Calculated properties

At the DFT-HSE06 level, Bi1 Pb1 Ru1 in Fdd2 (remark: doubtful: the cell and its end members may not have kept one structure) shows a mixing energy relative to RuBi$_2$ and RuPb$_2$ in the Pnnm structure of 88.13 meV/atom.